Simulation summary

Crystal, Symmetry, System, Functional, Remark, Result
hexagonal MoP, #194, -, r2SCAN, -, density of states within about 0.2 eV of the Fermi level 0.418 states/eV per atom
tetragonal MgNb₂Se₆, #136, -, PBE, -, formation energy -0.7 eV/atom
ZrN, P63/mmc, -, LAK, doubtful, mean Fermi velocity 4.549 10⁵ m/s
CdBr₂, -, "freestanding sheet, on the lattice of CdCl2", PBEsol, -, mean electron effective mass 0.35 m_e
Fe6SnGe2Si3, P3m1, +2.4% uniaxial strain along [0001], PBEsol, -, theoretical band gap 0.0 eV
orthorhombic MgZnO₂, #31, -, PBEsol, -, volume 12 Å³/atom
Ga₃TeSeS, -, "freestanding sheet, +1.5% biaxial strain in its plane", PBE, -, ionization energy 5.4 eV
cubic LaOF, #216, -, PBEsol, -, energy relative to the R-3m structure 50.28 meV/atom
wurtzite GaSb, #186, +0.5% biaxial strain in the (0001) plane, vdW-DF-C09, -, volume 30 Å³/atom
monoclinic Li₆V₂O₇, #12, -, PBE+U, -, largest spin moment on one atom 0.980 μB
orthorhombic MgCdF₄, #65, "+3% biaxial strain in the (010) plane, other dimensions held", PET-OMAD-S (machine-learned potential), without LO-TO splitting, highest zone-center phonon frequency 446 cm-1
CaMgSi₂O₆ diopside, -, -1% biaxial strain in the (001) plane, rigid-ion Morse (force field), -, "energy relative to the unstrained cell 1.355 meV/atom; mean in-plane stress, positive in tension -2.006 GPa"